First-principles data

[r2SCAN + Boltzmann transport with a constant relaxation time] monoclinic Ni2YB2 [C2/c], structure optimized with r2SCAN, axes chosen so that a > c > b (remark: this method missed its lab check on Hall coefficients for a constant mean free path; so anisotropic that a polycrystal's value can lie far from the mean): direction-averaged ordinary low-field Hall coefficient R_H at 295 K (negative for electrons) = 1.06 ×10⁻¹⁰ m³/C
[PBEsol + Boltzmann transport with a constant relaxation time] LaNiSb [P63/mmc], r2SCAN structure (remark: the same calculation in r2SCAN missed its lab check on Hall coefficients for a constant mean free path; the mean Hall coefficient's sign depends on the scattering that is assumed; so anisotropic that a polycrystal's value can lie far from the mean): ordinary R_H (B ∥ a, B → 0, 295 K) = 11.4 ×10⁻¹⁰ m³/C, ordinary Hall resistivity per unit field ρ_H/B at 295 K for weak B along c (negative for electron-like conduction) = 17.6 ×10⁻¹⁰ m³/C, direction-averaged ordinary low-field Hall coefficient R_H at 295 K (negative for electrons) = 13.5 ×10⁻¹⁰ m³/C
[LAK + Boltzmann transport with a constant relaxation time] tetragonal Al2Ga2Ca [I4/mmm], r2SCAN lattice parameters and atomic positions (remark: the same calculation in r2SCAN missed its lab check on Hall coefficients for a constant mean free path; the mean Hall coefficient's sign depends on the scattering that is assumed; so anisotropic that a polycrystal's value can lie far from the mean): ordinary R_H (B ∥ a, B → 0, 295 K) = 2.87 ×10⁻¹⁰ m³/C, ordinary Hall resistivity per unit field ρ_H/B at 295 K for weak B along c (negative for electron-like conduction) = -1.89 ×10⁻¹⁰ m³/C, direction-averaged ordinary low-field Hall coefficient R_H at 295 K (negative for electrons) = 1.29 ×10⁻¹⁰ m³/C
[RPBE + Boltzmann transport with electron-phonon scattering] L21 AlScNi2 (remark: the same calculation in r2SCAN missed its lab check on Hall coefficients for a constant mean free path): ordinary R_H (295 K, B → 0) = 1.49 ×10⁻¹⁰ m³/C, phonon-limited μ_H(295 K) = 11 cm²/Vs